With PBE+D3, we obtain for tetragonal Al3As2Sb (No. 119) an aggregate shear-wave velocity VS of 3.034 km/s and a Debye temperature derived from elastic moduli of 342.5 K.